Calculated properties

We ran MACE-MPA-0 (machine-learned potential) on EuNi₄Sb₂ [P4₂/mnm] and found that its incompressibility is 100 GPa.

When ZrWSe2Te2 [P-3m1] is calculated with rev-vdW-DF2, the atomic volume is 24.5 Å³ per atom.

When USn [R-3m] (uniaxial strain ∥ [0001]: +1.6%) is calculated with DFT-HSE06 (remark: doubtful: it relaxed to a cell whose proportions differ from the given one's by over 8%), the magnetic moment per atom is 1.08 μB/atom.

When TlRhSe₂ [R-3m] is calculated with DFT-PBEsol, the near-Fermi-level density of states (DOS, window half-width ≈ 0.2 eV) is 0.459 states/eV per atom, the mean Fermi speed is 3.878 10⁵ m/s, the Voigt–Reuss–Hill shear modulus is 20.81 GPa, the Young's modulus (Voigt–Reuss–Hill average) is 56.12 GPa, the second-order elastic constant C11 is 117.0 GPa and the second-order elastic constant C12 is 46.50 GPa.

We ran DFT-HSE06 on Pb₃Zn₂CdS₃Se₃ [Cm] and found that its calculated minimum direct band gap is 2.078 eV.

We ran SevenNet-l3i5 (machine-learned potential) on Sc2CrCo3 [R-3m] and found that its atomic volume is 13.6 Å³ per atom.

When MgInSnP [P4mm] is calculated with DFT-r2SCAN, the calculated band-gap energy is 0.00 eV.

When ScTaO₄ [P2₁] (+3% [100]/[010] shear strain) is calculated with DFT-PBEsol, the me* is 1.96 mₑ.